Compound & Symmetry & Case & Functional & Surface energy [J/m2] \\
\hline
La$_{4}$NiS$_{3}$ (lanthanum nickel sulfide) & P2/c, monoclinic & (111) face, without spin polarization & DFT-r2SCAN & 0.86 \\
Er-Mg-Au compound ErMgAu & P$\bar{6}$2m, hexagonal & (10$\bar{1}$0) face & DFT-r2SCAN & 1.20 \\